DFT results

- GaAl4As4Sb (F222), B substituting for Al (next to 2 As and 2 Sb), 1 in 12: HSE06 calculated largest energy gap near the Fermi level 1.452 eV, calculated ε(lowest unoccupied) − ε(highest occupied) 1.452 eV
- Ru2SrBaO6 (P63/mmc): r²SCAN (remark: doubtful: the cell and its end members may not have kept one structure) mixing energy relative to BaRuO3 and SrRuO3 in the P63/mmc structure 9.313 meV/atom